Simulation summary

When LaIrGe2 (Immm) is calculated with r²SCAN, the shortest Ir–Ge bond length is 2.49 Å, the minimum Ge–Ge interatomic distance is 2.53 Å, the shortest La–Ge bond length is 3.05 Å and the shortest La–Ir bond length is 3.25 Å.